{"formula": "NaHg", "sg": "Cmcm", "xc": "optB88-vdW", "density of states within about 0.4 eV of the Fermi energy [states/eV per atom]": 0.378}
{"formula": "Br4 I2 Nb1 Rb2", "sg": "I4/mmm, #139", "xc": "r²SCAN", "cell volume per atom [A^3/atom]": 36.5}